At the HSE06 hybrid DFT level, GeAs₂Te₄ [R-3m] shows a CBM effective mass of 0.06 m_0.